Computed values

With PBEsol + Kubo-Greenwood, we obtain for carbon atoms inserted at random interstitial positions in cobalt aluminide (Pm3̄m) (c = 2.8/100 per lattice site, FM starting guess, static ions, averaged over current directions) (remark: not checked against measurements) a residual resistivity of one spin channel alone (spin parallel to the starting moments) of 170 μΩ cm and a residual resistivity of one spin channel alone (spin antiparallel to the starting moments) of 170 μΩ cm.

Calculations on randomly distributed Cr vacancies in trichromium silicide (Pm3̄n) (8% Cr-site defects, equivalent to 6.2 in every 100 lattice sites, spins initialized ferromagnetically, lattice vibrations neglected, direction-averaged) with PBEsol + Kubo-Greenwood (remark: from only one cell) yield a residual resistivity of one spin channel alone (spin parallel to the starting moments) of 210 μΩ cm and a residual resistivity of one spin channel alone (spin antiparallel to the starting moments) of 210 μΩ cm.

With LDA + Kubo-Greenwood on PBEsol geometries, we obtain for a random distribution of Cr on the Mo sublattice of molybdenum (Im3̄m) (c = 25.0/100 per lattice site, FM starting guess, static ions, averaged over current directions) (remark: functionals differ widely on it; from only two cells) a residual resistivity of one spin channel alone (spin parallel to the starting moments) of 7.1 μΩ cm and a residual resistivity of one spin channel alone (spin antiparallel to the starting moments) of 7.1 μΩ cm.

Calculations on randomly placed Mn atoms on Cu sites in Cu (Fm-3m) (2.9 per 100 lattice sites, begun with parallel moments, atoms at rest, averaged over directions) with r2SCAN + Kubo-Greenwood on PBEsol geometries (remark: over 15% unsure, as the sampled cells differ; functionals differ widely on it; from only two cells; this functional tends to overestimate metals' moments) yield a residual resistivity of one spin channel alone (spin parallel to the starting moments) of 0.78 μΩ cm and a residual resistivity of one spin channel alone (spin antiparallel to the starting moments) of 21 μΩ cm.

Calculations on randomly placed Al atoms on Ni sites in Ni3Al (Pm-3m) (2.9 per 100 lattice sites, or 4% of the Ni sites, begun with parallel moments, atoms at rest, averaged over directions) with LDA + Kubo-Greenwood on PBEsol geometries (remark: the extrapolation to zero broadening is over 20% unsure; may be somewhat high, as the method gives the perfect crystal a resistivity too; spin-orbit coupling, which is left out, would probably raise it; any ferromagnetism of this host is weak, and may not be real) yield a residual resistivity of one spin channel alone (spin parallel to the starting moments) of 46 μΩ cm and a residual resistivity of one spin channel alone (spin antiparallel to the starting moments) of 51 μΩ cm.

Calculations on antisite disorder in VSi2 (P6222) (long-range order parameter 0.50, where 1 is ordered and 0 random, begun with parallel moments, atoms at rest, averaged over directions) with r2SCAN + Kubo-Greenwood on PBEsol geometries (remark: not checked against measurements; the host has few or slow carriers, so it may be off severalfold; the lattice partly rebuilt itself on relaxing; a cell changed shape, which a film might not allow; this functional tends to overestimate metals' moments) yield a residual resistivity of one spin channel alone (spin parallel to the starting moments) of 420 μΩ cm and a residual resistivity of one spin channel alone (spin antiparallel to the starting moments) of 410 μΩ cm.

Calculations on a random distribution of Ru on the Al sublattice of ruthenium aluminide (Pm3̄m) (24% Al-site defects, equivalent to 11.8 in every 100 lattice sites, spins initialized ferromagnetically, lattice vibrations neglected, direction-averaged) with r2SCAN + Kubo-Greenwood on PBEsol geometries (remark: this functional tends to overestimate metals' moments) yield a residual resistivity of one spin channel alone (spin parallel to the starting moments) of 300 μΩ cm and a residual resistivity of one spin channel alone (spin antiparallel to the starting moments) of 260 μΩ cm.

With LDA + Kubo-Greenwood on PBEsol geometries, we obtain for a random distribution of Co on the Si sublattice of dicobalt silicide (Pnma) (19% Si-site defects, equivalent to 6.2 in every 100 lattice sites, spins initialized ferromagnetically, lattice vibrations neglected, direction-averaged) (remark: may be somewhat high, as the method gives the perfect crystal a resistivity too; unreliable and perhaps mostly an artifact, as the method gives even the perfect crystal a sizable resistivity; the host has few or slow carriers, so it may be off severalfold; functionals differ widely on it; any ferromagnetism of this host is weak, and may not be real) a residual resistivity of one spin channel alone (spin parallel to the starting moments) of 160 μΩ cm and a residual resistivity of one spin channel alone (spin antiparallel to the starting moments) of 370 μΩ cm.